Calculated properties

At the Boltzmann equation in PBEsol level, monoclinic Ge(TeO$_{3}$)$_{2}$ [P2$_{1}$/c, no. 14] (temperature: 300) shows a PBEsol-BTE ⟨κ$_{lat}$⟩ at 300 K of 5.19 W/m·K, a lowest directional κ$_{L}$ at 300 K from the PBEsol phonon Boltzmann transport equation of 3.00 W/m·K, a max/min anisotropy ratio of κ$_{lat}$ at 300 K from Boltzmann transport calculations using the PBEsol functional of 2.80, an average fractional linewidth Γ/ω at T = 300 K from the phonon BTE with PBEsol force constants of 1.53 % and a ratio of off-diagonal to total phonon thermal conductivity at 300 K in a PBEsol BTE calculation of 4.06 %.

At the r2SCAN+D4 level, rhombohedral Bi$_{2}$Sb$_{2}$Se$_{3}$ [R$\bar{3}$m, no. 166] shows a ΔH$_{f}$ of -0.18 eV per atom.

At the HSE level, DyTiO3Cl [C2/m] (remark: 4f levels left out) shows a calculated bandgap energy of 4.94 eV.

According to Boltzmann equation in r2SCAN+rVV10, tetragonal Cd$_{4}$BeTe$_{5}$ [I$\bar{4}$, no. 82] has an off-diagonal share of the lattice thermal conductivity at 300 K from r2SCAN Boltzmann transport of 2.53 %, a κ$_{L}$ anisotropy (max/min) at 300 K from the r²SCAN phonon BTE of 1.16, a smallest eigenvalue of the κ$_{L}$ tensor at 300 K (r2SCAN-BTE) of 3.26 W/m·K, a mean relative spectral width of the phonon modes at 300 K from Boltzmann transport theory at the r²SCAN level of 1.45 % and a directionally averaged lattice thermal conductivity κ$_{L}$ at 300 K from the r2SCAN phonon BTE of 3.62 W/m·K.